r²SCAN+D3(BJ) predicts that Te substituting for I (next to 1 Ca and 2 Cd) in CaCdI4 in C2/m (1 in 24) has a net spin magnetisation per cell of 1 Bohr magnetons and a largest single-site spin moment (m_max) of 0.506 Bohr magnetons.
HSE06 predicts that Sr substituting for Rb in Rb2VCl4Br2 in I4/mmm (1 in 8) has a net spin magnetisation per cell of 5 Bohr magnetons and a largest single-site spin moment (m_max) of 1.791 Bohr magnetons.
r2SCAN predicts that the neutral point defect V_Br in FrMnBr3 in P63/mmc (supercell of 30 atoms) (remark: not the ground state) has a net spin magnetisation per cell of 29 Bohr magnetons and a largest single-site spin moment (m_max) of 4.496 Bohr magnetons.
r2SCAN predicts that the point defect Li_Ge in HfGeO4 in I41/a (1/8 substitution) has a net spin magnetisation per cell of 3 Bohr magnetons and a largest single-site spin moment (m_max) of 0.520 Bohr magnetons.
r²SCAN+D3(BJ) predicts that the point defect Bi_Te in CuAlSTe in Cc (1/8 substitution) has a net spin magnetisation per cell of 1 Bohr magnetons and a largest single-site spin moment (m_max) of 0.199 Bohr magnetons.
r2SCAN gives the point defect Co_Al in K2H2AlOF5 in Cmcm (1/4 substitution) a net spin magnetisation per cell of 4 Bohr magnetons and a largest single-site spin moment (m_max) of 3.166 Bohr magnetons.
r²SCAN+rVV10 gives the point defect Zn_Ta in ferroelectric LiTaO3 (1/8 substitution) a net spin magnetisation per cell of 3 Bohr magnetons and a largest single-site spin moment (m_max) of 0.777 Bohr magnetons.
optPBE-vdW gives the point defect Se_O (2-fold site) in CuSiO3 in Pmma (1/18 substitution) (remark: not the ground state) a net spin magnetisation per cell of 5.999 Bohr magnetons and a largest single-site spin moment (m_max) of 0.641 Bohr magnetons.
PBEsol gives Se substituting for Cl in CsYSnCl6 in P312 (16.7% Se) a net spin magnetisation per cell of 0.910 Bohr magnetons and a largest single-site spin moment (m_max) of 0.212 Bohr magnetons.
PBEsol gives N substituting for O in CdGeTeO6 in P312 (1 in 18) a net spin magnetisation per cell of 1 Bohr magnetons and a largest single-site spin moment (m_max) of 0.677 Bohr magnetons.
r2SCAN gives Re substituting for Cu in Cu2ZnSnSe4 in I-42m (1 in 8) (remark: doubtful: the moment doesn't fit the electron count, so bands are partly filled on this k-mesh) a net spin magnetisation per cell of 0.741 Bohr magnetons and a largest single-site spin moment (m_max) of 0.315 Bohr magnetons.
PBEsol+SOC gives the point defect N_O (site 2 of 3) in CaMg3O4 in Pmmm (1/16 substitution) a net spin magnetisation per cell of 0.998 Bohr magnetons, a largest single-site spin moment (m_max) of 0.476 Bohr magnetons and a largest absolute orbital contribution to an atom's magnetic moment of 0.004 Bohr magnetons.
r²SCAN+rVV10 predicts that the point defect P_O (site 4 of 4) in SrAl4O7 in C2/c (1/14 substitution) has a net spin magnetisation per cell of 1 Bohr magnetons and a largest single-site spin moment (m_max) of 0.398 Bohr magnetons.
PBEsol gives the neutral point defect V_N in InAl2NAs2 in I-4m2 (supercell of 30 atoms) (remark: doubtful) a net spin magnetisation per cell of 0.247 Bohr magnetons and a largest single-site spin moment (m_max) of 0.014 Bohr magnetons.
rev-vdW-DF2 predicts that Cd substituting for La (site 2 of 2) in La2W2O9 in P-1 (1 in 4) has a net spin magnetisation per cell of 0.999 Bohr magnetons and a largest single-site spin moment (m_max) of 0.386 Bohr magnetons.
LDA predicts that the point defect Cu_Si in SiC2N4 in Pn-3m (1/4 substitution) has a net spin magnetisation per cell of 2.909 Bohr magnetons and a largest single-site spin moment (m_max) of 0.663 Bohr magnetons.
MS0 gives W substituting for Sc in thortveitite-type Sc2Ge2O7 in C2/m (1 in 8) a net spin magnetisation per cell of 3 Bohr magnetons and a largest single-site spin moment (m_max) of 2.225 Bohr magnetons.
LDA predicts that the point defect Bi_Mg in MgTe in R-3m (1/14 substitution) (remark: doubtful: the moment doesn't fit the electron count, so bands are partly filled on this k-mesh) has a net spin magnetisation per cell of 0.869 Bohr magnetons and a largest single-site spin moment (m_max) of 0.197 Bohr magnetons.
PBEsol+SOC gives N substituting for O (site 3 of 3) in Y2ZrO5 in C2/c (1 in 20) a net spin magnetisation per cell of 1 Bohr magnetons, a largest single-site spin moment (m_max) of 0.503 Bohr magnetons and a largest absolute orbital contribution to an atom's magnetic moment of 0.001 Bohr magnetons.
AM05 gives the point defect N_O (site 11 of 14) in La2Si2O7 in P1 (1/28 substitution) a net spin magnetisation per cell of 1 Bohr magnetons and a largest single-site spin moment (m_max) of 0.812 Bohr magnetons.
r²SCAN+D3(BJ) predicts that the point defect Sn_Ga (site 1 of 2) in Ga2PbBr6 in R3 (1/8 substitution) has a net spin magnetisation per cell of 1 Bohr magnetons and a largest single-site spin moment (m_max) of 0.245 Bohr magnetons.
LDA gives a neutral Ge interstitial in Ca6GeO8 in Fm-3m (30-atom cell) a net spin magnetisation per cell of 0.002 Bohr magnetons and a largest single-site spin moment (m_max) of 0.001 Bohr magnetons.
LAK gives the point defect Ir_Ge in Ge2As2Te5 in P-3m1 (1/8 substitution) (remark: doubtful: the moment doesn't fit the electron count, so bands are partly filled on this k-mesh) a net spin magnetisation per cell of 0.556 Bohr magnetons and a largest single-site spin moment (m_max) of 0.055 Bohr magnetons.
LDA gives Sb substituting for Sn in tetragonal perovskite SnTiO3 in P4mm (1 in 8) (remark: doubtful) a net spin magnetisation per cell of 0.000 Bohr magnetons and a largest single-site spin moment (m_max) of 0.000 Bohr magnetons.